N_O near the a-Al2O3/a-InGaZn4O7 interface, at a depth of 6.4 Å in amorphous InGaZn4O7 from interface 1 by TASK (remark: one site in one model; a metastable level in HSE06; the glass itself may hold the carrier; the same calculation in HSE06 missed its lab check) → Fermi level above the amorphous InGaZn4O7 VBM at which charge states 0 and -1 have equal formation energy 0.18 eV